Simulation summary

At the HSE06 hybrid DFT level, the (110) surface plane of FeRh2In (Fm-3m) (6.5 Å film) shows a net spin moment of 1.18 Bohr magnetons per atom.